First-principles data

According to HSE06 hybrid DFT, ScTiO (P4/nmm) has a volume of 13.2 A^3/atom. According to HSE06 hybrid DFT, IrNiCu4 (P4/mmm) has a bulk modulus B of 171 GPa. At the DFT-LDA level, MgZrIrIn (F-43m) (+1.5% biaxial strain in the (001) plane) shows a volume of 17.2 A^3/atom. According to DFT (PBEsol), SrZrN2 (P4/nmm) has a volume of 16.7 A^3/atom. At the HSE06 hybrid DFT level, Ru2AlSi (Fm-3m) (+0.5% uniaxial strain along [110]) shows a volume of 12.5 A^3/atom. At the N12 level, Fr2NaGaCl5F (I4mm) shows a one-third of the trace of the high-frequency dielectric tensor of 2.844, a n_avg (long-wavelength limit, mean over directions) of 1.686 and a birefringence n∥ − n⊥ relative to the optic axis of -0.025. At the MACE-MPA-0 (machine-learned potential) level, LaTiO (P4/nmm) shows a volume of 17.7 A^3/atom. At the GFN1-xTB (tight binding) level, ordered In0.4Al0.6As0.6P0.4 (R3m) (at 3 GPa) shows a volume of 22.3 A^3/atom.